crystal  functional  remark  result
orthorhombic ZnSiN₂ (010) deposited on monoclinic BiVO₄ (010)  r²SCAN+rVV10 with HSE06 band edges  -  VBO (ZnSiN₂ relative to BiVO₄) 0.182 eV; CBO (ZnSiN₂ relative to BiVO₄) 1.92 eV
stannite-type Cu₂CdSnTe₄ (001) with a hexagonal WB₂ (0001) overlayer  r²SCAN+rVV10  this method failed a lab check: work of separation  work of separation (WoS) 2.46 J m⁻²
antimonene/HfSe₂ van der Waals heterostructure  r²SCAN+rVV10 with HSE06 band edges  this method failed a lab check: barrier for holes  VBO (HfSe₂ relative to antimonene) -0.882 eV
monoclinic GeS₂ (001) with a hexagonal Zr (101̄0) overlayer, lattice match 2  r²SCAN+rVV10  this method failed a lab check: work of separation  work of separation (WoS) 3.81 J m⁻²
trigonal SiO₂ (101̄0) with a trigonal SrMg₂N₂ (101̄1) overlayer  r²SCAN+rVV10  -  shortest interatomic distance across the interface 1.64 Å
P63/mcm Ti5Si3(0001) on P6/mmm YGa2(0001)  r²SCAN+rVV10  -  work of separation (WoS) 3.45 J m⁻²; shortest interatomic distance across the interface 2.55 Å; V_CPD -1.61 eV
monoclinic HfSe₃ (001) with a cubic BaO (100) overlayer  r²SCAN+rVV10  -  work of separation (WoS) 0.433 J m⁻²; shortest interatomic distance across the interface 3.54 Å; interface dipole -1.49 eV
cubic RbBr (100) with a cubic K₂SnCl₆ (100) overlayer  r²SCAN+rVV10  -  work of separation (WoS) 0.168 J m⁻²; shortest interatomic distance across the interface 3.15 Å; interface dipole 0.150 eV
Al(001) on Mg-ended KMgF3(001) (cubic perovskite structure)  r²SCAN+rVV10 with HSE06 band edges  -  n-type Schottky barrier 3.84 eV
Ti on AlGaAs2(110)  r²SCAN  -  γ_int -0.831 J m⁻²
I4/mmm In(110) on P63/m Nb3Te4(10-10)  r²SCAN+rVV10  -  work of separation (WoS) 1.18 J m⁻²; shortest interatomic distance across the interface 2.88 Å
tetragonal Ag₂BaGeS₄ (001) with a W5Si3-type V₅Si₃ (100) overlayer  r²SCAN+rVV10  -  shortest interatomic distance across the interface 2.24 Å; interface dipole -0.843 eV
tetragonal K₂HgO₂ (001) deposited on orthorhombic Y₃TaO₇ (010)  r²SCAN+rVV10 with HSE06 band edges  -  VBO (K₂HgO₂ relative to Y₃TaO₇) 0.376 eV; CBO (K₂HgO₂ relative to Y₃TaO₇) -1.40 eV
tetragonal Sr₃Ti₂O₇ (001) with a cubic Ca (100) overlayer  r²SCAN+rVV10  -  shortest interatomic distance across the interface 2.21 Å; interface dipole 1.46 eV
body-centered cubic W (110) with an orthorhombic HfTe₅ (010) overlayer  r²SCAN+rVV10  -  work of separation (WoS) 1.56 J m⁻²; shortest interatomic distance across the interface 2.68 Å; V_CPD -0.545 eV
Al₀.₃₁₂₅Ga₀.₆₈₇₅As₀.₅P₀.₅/In₀.₁₂₅Ga₀.₈₇₅As₀.₈₁₂₅P₀.₁₈₇₅ on a (001) GaAs substrate  HSE06 + spin-orbit coupling  -  CBO (In₀.₁₂₅Ga₀.₈₇₅As₀.₈₁₂₅P₀.₁₈₇₅ relative to Al₀.₃₁₂₅Ga₀.₆₈₇₅As₀.₅P₀.₅) -0.246 eV; VBO (Al₀.₃₁₂₅Ga₀.₆₈₇₅As₀.₅P₀.₅ relative to In₀.₁₂₅Ga₀.₈₇₅As₀.₈₁₂₅P₀.₁₈₇₅) -0.288 eV; calculated band gap of Al₀.₃₁₂₅Ga₀.₆₈₇₅As₀.₅P₀.₅ 1.84 eV; calculated band gap of In₀.₁₂₅Ga₀.₈₇₅As₀.₈₁₂₅P₀.₁₈₇₅ 1.30 eV
P6/mmm YB2(11-20) on P63mc CdSe(10-10)  r²SCAN+rVV10  -  shortest interatomic distance across the interface 2.09 Å; interface dipole -1.64 eV
cubic BP (110) deposited on cubic AlP (100), lattice match 2  r²SCAN+rVV10 with HSE06 band edges  -  VBO (BP relative to AlP) 0.402 eV; CBO (BP relative to AlP) 0.0869 eV
1L PdSe₂/Sn (101) interface  r²SCAN+rVV10  -  work per unit area to rigidly separate the interface 0.555 J m⁻²; equilibrium interlayer distance d_eq 2.60 Å; contact work function 4.22 eV; shift of the vacuum level caused by the 2D overlayer 0.319 eV
rhombohedral AlF₃ (101̄4) with a cubic AlP (110) overlayer  r²SCAN+rVV10  -  work of separation (WoS) 1.03 J m⁻²; shortest interatomic distance across the interface 1.80 Å; interface dipole -1.40 eV
Si (001)–CaGe interface  r²SCAN with HSE06 band edges  -  n-type Schottky barrier 0.472 eV; p-type Schottky barrier 0.647 eV
tetragonal CuGaS₂ (110) with a hexagonal BN (0001) overlayer, lattice match 2  r²SCAN+rVV10  -  work of separation (WoS) 0.263 J m⁻²; shortest interatomic distance across the interface 3.22 Å; interface dipole -0.200 eV
Ir₃Ca/amorphous HfO₂  r²SCAN  a learned potential made the glass; this method failed a lab check: effective work function on HfO₂  metal gate effective work function 3.50 eV
fcc Cu (111)/orthorhombic As₂O₅ (101) interface  r²SCAN+rVV10 with HSE06 band edges  this method failed a lab check: a barrier's change between two metals on one substrate  n-type Schottky barrier 0.857 eV; p-type Schottky barrier 2.93 eV